DFT results

| crystal | method | remark | reaction energy (each species adsorbed separately) [eV] |
|---|---|---|---|
| SiHCl3* → SiHCl2* + Cl* on Ru(0001) | r²SCAN+rVV10//rev-vdW-DF2 | not checked against measurements | -2.99 |
| the reaction Mo(CH2CHCH2)(CO)* → Mo(CH2CHCH2)* + CO* on Mo(111) | optB88-vdW//rev-vdW-DF2 | this method puts whole depositions too far uphill | -0.11 |